Calculated properties

the reaction SiHN(CH3)2* → SiN(CH3)2* + H* on Si-terminated tetragonal WSi2(112) | harmonic transition-state theory on optB88-vdW//rev-vdW-DF2 (remark: the same calculation in rev-vdW-DF2 missed its lab check on barriers; the surface itself rearranges; the barrier may be too low, as DFT didn't follow the whole path) | log10 of the forward rate coefficient in s⁻¹ at 200 °C 5.4 | log10 of the forward rate coefficient in s⁻¹ at 300 °C 6.9 | log10 of the forward rate coefficient in s⁻¹ at 400 °C 8.0
missing O atom near the interface of amorphous HfO₂ with amorphous In₂O₃, 6.5 Å into the amorphous In2O3 from interface 1, total charge 0, reaction: the O vacancy + H2 → 2 H on its cations | r2SCAN + harmonic transition-state theory (remark: one path at one site in one model; more than one step, with one saddle converged; only H's modes are counted; no tunnelling; not checked against measurements) | reverse-rate isotope ratio, H over D, at T = 125 °C 2.4 | reverse-rate isotope ratio, H over D, at T = 400 °C 1.8
gas-phase dissociative electron attachment e⁻ + AlMe2(OSiMe3) → AlMe(OSiMe3) + CH3⁻ | B2GP-PLYP-D3(BJ)//ωB97X-D3(BJ) (remark: not checked against measurements) | thermochemical reaction threshold ΔE(0 K) 3.50 eV
asymmetric 48.6° grain boundary (2 -5 0)/(-14 -1 8) (Σ87) in bcc Mo | r2SCAN (remark: not checked against measurements) | grain-boundary energy γGB 2.3 J/m^2